Simulation summary

With DFT (r2SCAN), we obtain for Sc2Rh5Ga (space group Pbam) a real part ε1 of the complex permittivity for 633 nm light of 5.6 and an imaginary part of the relative permittivity at 633 nm of 17.
Calculations on Cs2Cu3AcF12 (space group R-3m) with DFT (r2SCAN) yield an Ac 5f electron count per atom (filled states) of 0.4, a mean energy of the filled actinium 5f states measured from the Fermi level of -4.36 eV, a F 2p electron count per atom (filled states) of 5.6 and a mean energy of the filled fluorine 2p states measured from the Fermi level of -4.00 eV.
With r2SCAN+rVV10, we obtain for K3Ag3As2 (space group R-3m) an effective mass of electrons of 0.29 m₀.
With r2SCAN+U+rVV10 shifted to the HSE06 gap, we obtain for VO(OH)2 (space group C2/c) a direct absorption edge (α = 1 μm⁻¹) of 3.70 eV, a calculated absorption onset relative to the band gap of 0.63 eV, a direct absorption edge (α = 10 μm⁻¹) of 5.63 eV, an α at 589 nm (direct transitions only) of 0.00 per μm and an ideal PCE at 0.5 μm absorber thickness (direct transitions only) of 0.7 %.
With DFT (r2SCAN), we obtain for K3PuNb2O9 (space group P-3m1) a net spin moment of 0.0 μB/atom.
Calculations on PdRhTe (space group Pnma) with DFT (r2SCAN) yield an ε2 at 0.5 eV excluding the intraband (Drude) term of 59, an ε2 at 0.75 eV excluding the intraband (Drude) term of 45, an ε2 at 1 eV excluding the intraband (Drude) term of 29, an ε2 at 1.25 eV excluding the intraband (Drude) term of 28, an ε2 at 1.5 eV excluding the intraband (Drude) term of 22 and an ε2 at 2 eV excluding the intraband (Drude) term of 20.
With r2SCAN+rVV10, we obtain for Cs2SbCl4F2 (space group P-1) an effective mass of electrons of 5.70 m₀.
Calculations on TiAs2 (space group Pnma) with DFT (r2SCAN) yield a reflectance at 450 nm of 56 %, a reflectance at 550 nm of 55 %, a reflectance at 633 nm of 54 % and a reflectance at 650 nm of 54 %.
Calculations on CsRuBr6 (space group F-43m) with r2SCAN+rVV10 yield a dNN(Ru–Br) of 2.47 Å and a dNN(Cs–Br) of 3.68 Å.
With DFT (r2SCAN), we obtain for LiVFeSi (space group F-43m) a Bader partial charge averaged over Li sites of 0.81 e, a Bader partial charge averaged over V sites of 0.90 e, a Bader partial charge averaged over Fe sites of -0.99 e and a Bader partial charge averaged over Si sites of -0.71 e.
Calculations on Hf6Co7Ga16 (space group Fm-3m) with DFT (r2SCAN) yield a Ga 4p electron count per atom (filled states) of 2.3 and a mean energy of the filled gallium 4p states measured from the Fermi level of -4.12 eV.
With r2SCAN+rVV10, we obtain for Sr2Ca2Bi2Se (space group I4/mmm) a Pugh's ductility index (B/G) of 1.58, a P-wave velocity VP of 3.65 km/s, a shear-wave speed cs of 2.14 km/s, an average acoustic velocity of 2.37 km/s, a Debye temperature θD of 215 K and a lower limit of lattice thermal conductivity of 0.41 W m⁻¹ K⁻¹.